Simulation summary

- lone hydrogen adatom on bare cubic-phase TaN(100) with a distorted structure: rev-vdW-DF2 (remark: not checked against measurements; a soft, vacancy-free slab, unlike the real crystal) adsorption energy relative to the free atom (negative = bound) -2.882 eV
- IrSi in Pnma, In_i: optB86b-vdW on r2SCAN geometries (remark: not checked against measurements; it pushes an atom of Ir off its site) heat of solution of In from bulk indium 2.74 eV
- Ge(110), with one H on each top Ge atom, etch step (*Ge)(*GeH)2GeH + HF(g) + H2O(g) → (*GeH)2GeHF + *GeH + H2O(g) (HF breaking the Ge-Ge back bond, with H2O as the proton's relay), 1.36 nm² cell: transition-state theory on rev-vdW-DF2//r2SCAN+rVV10 (remark: r2SCAN+rVV10 missed its lab check on barriers; this method's largest rise lies between other states) log10 of the rate constant in s⁻¹ for reaction from the adsorbed state at 25 °C -13.9, log10 of the rate constant in s⁻¹ for reaction from the adsorbed state at 250 °C -3.7, log10 of the rate constant in s⁻¹ for reaction from the adsorbed state at 600 °C 1.6
- amorphous InGaZnO_x (In/Ga/Zn molar ratio 1/3/6), Zn atom (bonded to 4 O; 3.09 Å from the defect) at interstitial H (charge +1; as a hydroxyl; nearest metals Zn at 2.4 Å, Zn at 2.4 Å, Zn at 2.5 Å, In at 2.8 Å and Ga at 2.8 Å): r²SCAN (remark: not checked against measurements; a learned potential made the glass; includes a lasting rearrangement of the glass; without the cell's charged background, about 0.2 eV higher per unit of positive charge; with the core hole its sign may differ) Zn 1s binding energy shift in the initial-state approximation, relative to the Zn mean in the pristine film 0.27 eV, initial-state Zn 1s core-level binding energy shift relative to the same atom in the defect-free structure 0.14 eV
- fivefold-coordinated site on ScF3(100), reaction Sc(THF)* + 3 F* → Sc vacancy + ScF3(THF)(g) at a top Sc atom (originally bonded to 5 F), surface area of 1.62 nm² per cell: r2SCAN+rVV10 (remark: not checked against measurements; includes a rearrangement of the surface; the vacancy's form may be peculiar to r2SCAN+rVV10) energy required for desorption of the etch product 5.73 eV
- gaseous Ti(OtBu)4, name: tetrakis(tert-butoxo)titanium: ωB97X-D3(BJ) ZPE 13.790 eV
- TiO2(101) (anatase, clean surface), Cl atom (bonded to Ti, and to Ti of the surface; one of 3 alike) of intact adsorbed TiCl4, θ = 0.86 nm⁻²: r2SCAN ΔSCF on r2SCAN+rVV10 geometries (remark: not checked against measurements) EB(Cl 2p3/2) − EB(Cl 2p3/2, Cl bonded to Ti in TiCl4 gas) -2.35 eV, initial-state contribution to the Cl 2p3/2 core-level shift relative to Cl bonded to Ti in gas-phase TiCl4 -0.84 eV, final-state effect on the Cl 2p3/2 core-electron binding energy shift from Cl bonded to Ti in gaseous TiCl4 -1.51 eV
- Sb-doped 2H-MoTe2 (P63/mmc, 6.25% of Te sites substituted, 1.6×10²¹ cm⁻³), layered bulk crystal, periodic neutral dopants, pristine r2SCAN+rVV10 cell, no SOC: r2SCAN on r2SCAN+rVV10 geometries (remark: not checked against measurements; its carriers are neither clearly free nor bound) conduction valley energy at K relative to the CB edge, undoped host 0.139 eV, doping-induced change in the separation of the K conduction valley from the CB minimum 0.016 eV, E_VBM − Ev(K) in the undoped host 0.071 eV
- monoclinic ZrO2 in P21/c, Al_Zr–C_O center, charge +2, spin 1/2, on the O site with 3 Zr at a mean 2.09 Å, about C1 symmetry, nucleus: Al with 4 O at 1.81 to 1.94 Å and 1 C at 1.94 Å, part of the defect, 1.94 Å from the atom with the most spin: HSE06 (remark: the isotropic part lacks core polarization) a_iso(²⁷Al) 101 MHz, axial part b of the aluminum-27 hyperfine interaction (A∥ = A_iso + 2b) 8.08 MHz
- a-AlF3, reaction Al* + CO(g) → Al(CO)* at a top Al atom (originally bonded to 5 F), surface area of 1.39 nm² per cell: HSE06-D3(BJ)//r2SCAN+rVV10 (remark: not checked against measurements; a state may be metastable; one site of one small amorphous model) reaction energy of ligand uptake -0.11 eV
- gas-phase oxidative addition TaHCp2 + PH3 → TaH2(PH2)Cp2: r2SCAN-D4 on a saddle from the learned potential OrbMol-v2 (remark: not checked against measurements; DFT didn't confirm this saddle; strong spin-orbit coupling is left out) triplet transition-state electronic energy versus separated reactants 139.7 kJ mol⁻¹
- C in Fd-3m, B_C–B_C center, charge -1, spin 1/2, about D3d symmetry, nucleus: C with 4 C at 1.53 to 1.54 Å, 3.81 Å from the atom with the most spin, mean of 6 alike: DD-PBE0 on HSE06 geometries ¹³C Fermi contact term a 3.98 MHz, axial component b of the carbon-13 hyperfine tensor (A∥ = a + 2b) 0.98 MHz, Voronoi spin population of the atom 0.006 electrons
- added boron atom in amorphous Ti35Al15N50, in one cell, at the highest saddle of the easiest endless path, with nearby atoms N 1.43, N 1.44, Ti 2.23, Ti 2.33, Ti 2.53 Å away, without zero-point energy: r²SCAN (remark: not checked against measurements; a cell of the glass isn't fully settled; the settled glass's own saddles weren't calculated, which makes the barrier unsure; for H in metallic glasses such barriers are mostly above the measured ones; a learned potential made the glass) activation energy of permeation per B atom, w.r.t. α-rhombohedral B 2.27 eV
- amorphous In-Zn oxide (In:Zn = 2:1), O atom (of a hydroxyl; neighbours Zn at 2.05 Å (which has 4 O), In at 2.21 Å (6 O), Zn at 2.30 Å (5 O); H at 0.996 Å; 1.0 Å from the defect) at interstitial H (charge +1; as a hydroxyl; nearest metals Zn at 2.4 Å, In at 2.7 Å, In at 2.7 Å, Zn at 2.8 Å and In at 2.9 Å), 1 eV broadening, energy scale calibrated to ZnO's measured peak: r2SCAN with half a core hole (remark: such values missed their lab check; a learned potential made the glass; includes a lasting rearrangement of the glass) O K-edge absorption onset at a cross section of 0.25 Mb 533.58 eV, centre of gravity of the oxygen K-edge X-ray absorption spectrum over 528–548 eV 539.79 eV, 1st peak energy in O K-XANES (of 2 peaks) 535.8 eV, O K-edge photoabsorption peak location (no. 2 of 2) 540.9 eV
- SiO2 film on (11-20)-oriented 4H-SiC, C atom (bonded to 3 Si at 1.78 to 1.79 Å; 2.1 Å from the defect's centre; 3.5 Å into the 4H-SiC from the interface) at a Si vacancy (charge -3; spin moment 1 μB; 5.3 Å into the 4H-SiC from the interface) in a stack: HSE06 ΔSCF (remark: atoms' shifts narrowly missed their lab check; one small model of the interface; the mean of any spin-split line) ΔBE (C 1s, same atom, with defect minus without) -3.17 eV
- non-crystalline SiO2 bearing 4.1 surface OH groups per nm², reaction O-H* + O-La(OH)2* → (O)2La(OH)* + H2O (condensation; following O-H* + LaCp3 → O-La(C5H5)2* + CpH and then O-La(C5H5)2* + H2O → O-La(C5H5)(OH)* + CpH and then O-La(C5H5)(OH)* + H2O → O-La(OH)2* + CpH; the grafted La is bonded to two O and three OH of the surface), in-plane supercell area of 1.45 nm²: r2SCAN+rVV10 (remark: not checked against measurements; one patch of a glass that a learned potential made; other bonds change too; the initial surface has a lower form) ΔE_rxn (to separated products) 0.42 eV, reaction energy to the adsorbed products, before desorption -0.52 eV